Calculated properties

Within DFT (r2SCAN), MgCN₂ (magnesium cyanamide) (Pnma, orthorhombic) is found to have an effective mass of electrons of 0.92 m_0.
Within GW (G₀W₀@r2SCAN), SrBi₂B₄O₁₀ (P-1, triclinic) is found to have a calculated band gap of 5.79 eV.
SrNbF7 (P21/m) was studied in DFT (r2SCAN), where its elastic shear modulus equals 30.6 GPa, its E-modulus equals 78.2 GPa, its Poisson's coefficient ν equals 0.28, its ρ equals 4.42 g/cm3, its K equals 57.9 GPa and its universal elastic anisotropy index equals 0.34.
C₁₀H₃₂CuN₂O₁₄P₄ (P-1, triclinic) was studied in r2SCAN+rVV10, where its N 2p electron count per atom (filled states) equals 3.9, its centre of gravity of the occupied N 2p states with respect to the top of the valence band equals -7.42 eV, its H 1s electron count per atom (filled states) equals 0.6, its centre of gravity of the occupied H 1s states with respect to the top of the valence band equals -5.31 eV, its Cu 3d electron count per atom (filled states) equals 9.2 and its centre of gravity of the occupied Cu 3d states with respect to the top of the valence band equals -1.50 eV.
YbCoGeH (P4/nmm, tetragonal) was studied in DFT (r2SCAN), where its magnitude of m_s(Yb) with SOC equals 0.18 μ_B and its total m_s (with SOC) equals 0.17 μB per formula unit.
Within DFT (r2SCAN), Y₃Ni₄Si₄ (Immm, orthorhombic) is found to have a plasma frequency of 3.99 eV, a v_F,rms of 4.09 ×10⁵ m/s, an interconnect figure of merit ρλ of 13.3 ×10⁻¹⁶ Ω m², a minimum plasma energy ħω_p of 3.34 eV, an ω_p,max of 4.34 eV and an electrical resistivity times electron mean free path (ρ·λ) for transport along the best axis of 10.7 ×10⁻¹⁶ Ω m².
Within hybrid DFT (HSE06), CsTlSnSe₂ (C2/m, monoclinic) is found to have a calculated band gap of 1.17 eV.
Sc₃Ni₂RhSn₃ (P-62m, hexagonal) was studied in DFT (r2SCAN), where its interband contribution to ε_2 at 0.5 eV equals 2.1, its interband contribution to ε_2 at 0.75 eV equals 6.2, its interband contribution to ε_2 at 1 eV equals 19, its interband contribution to ε_2 at 1.25 eV equals 20, its interband contribution to ε_2 at 1.5 eV equals 21 and its interband contribution to ε_2 at 2 eV equals 27.